Simulation summary

r2SCAN meta-GGA run on Ga₂RhLa (space group Cmmm) finished: net magnetic moment μ = 0.00 Bohr magnetons per atom
HSEsol run on Sr2CdO2Cl2 (space group C2/m) finished: net magnetic moment μ = 0.00 Bohr magnetons per atom
Boltzmann equation in r2SCAN+U run on MgCoO2 (space group P21/m) (remark: without scattering by spins) finished: κL,max/κL,min at room temperature from the r²SCAN+U phonon BTE = 1.47, minimum over directions of the lattice thermal conductivity κl at room temperature from Boltzmann transport using r2SCAN with a Hubbard U correction = 12.16 W/m·K, average lattice thermal conductivity at room temperature (r2SCAN+U) = 14.5 W/m·K
r2SCAN meta-GGA run on InSbSe (space group C2/m) finished: net magnetic moment μ = 0.00 Bohr magnetons per atom
HSE06, with r2SCAN's spin-orbit correction run on BiRhS (space group P213) finished: calculated photodiode Eg = 0.81 eV
derived from displacements and Berry phases for the dielectric response (r2SCAN+U) run on Ni3V2O8 (space group Cmce) finished: mean polar phonon frequency = 362 cm^-1
r2SCAN+U run on Ti₄Ni₁₅O₂₄ (space group P3̄m1) finished: V/N = 10.1 Å³/atom
r2SCAN+U run on V₂CoNa₂O₇ (space group P4̄2₁m) finished: E_f = -2.19 eV/atom